Calculated properties

When B on C's site next to B on C's site in 3C-SiC [F-43m] (3C polytype, charge -1, spin 1/2, about C2v symmetry, nucleus: Si with 3 C at 1.89 to 1.90 Å and 1 B at 1.92 Å, 1.92 Å from the atom with the most spin, mean of 4 alike) is calculated with r2SCAN on HSE06 geometries (remark: the isotropic part lacks core polarization), the isotropic ²⁹Si hyperfine coupling a is 15.8 MHz and the axial ²⁹Si hyperfine coupling b (A∥ = a + 2b) is 0.55 MHz. We ran r2SCAN+rVV10 on ZnEt2 adsorbed on bare amorphous Al2O3 (coverage 0.90 per nm², intact) (remark: one small patch, and a learned potential made the glass; at best metastable, as a reacted form is lower in r2SCAN+rVV10; a bond of the surface opens) and found that its shortest bond from adsorbate Zn to surface Al is 2.74 Å, its shortest bond from adsorbate C to surface Al is 2.09 Å, its shortest bond from adsorbate Zn to surface O is 2.07 Å, its largest change in Zn-C bond length on adsorption is 0.226 Å and its largest change in C-H bond length on adsorption is 0.014 Å. We ran PBE0-D3(BJ)/SMD//B3LYP-D4 with 12 explicit outer waters on the aqueous equilibrium [Ru(OH)4(H2O)2] + C2H8O7P2 ⇌ [Ru(C2H5O7P2)(OH)(H2O)2] + 3 H2O (ligand, in any protonation state: 1-hydroxyethane-1,1-diphosphonate) (remark: not checked against measurements, and ωB97M-V/SMD's mean absolute error on binding constants is 2.5 log units) and found that its log10 of the equilibrium constant at 25 °C is 11.4. When a defect pair of an O vacancy and a Ca substitutional on Hf (V_O–Ca_Hf) in monoclinic HfO2 [P2_1/c, no. 14] (charge +1, spin 1/2, on the O site with 3 Hf at a mean 2.08 Å, about C1 symmetry, nucleus: Ca with 6 O at 2.20 to 2.32 Å, part of the defect, 2.26 Å from the atom with the most spin) is calculated with PBEsol on HSE06 geometries (remark: this charge is never the stable one; the isotropic part lacks core polarization), the isotropic ⁴³Ca hyperfine coupling a is 2.10 MHz and the axial ⁴³Ca hyperfine coupling b (A∥ = a + 2b) is -0.46 MHz.